Simulation summary

compound & symmetry & theory & G [GPa] & elastic modulus (E) [GPa] \\
\hline
As4S4 & C2/c & r2SCAN meta-GGA & 3 & 8 \\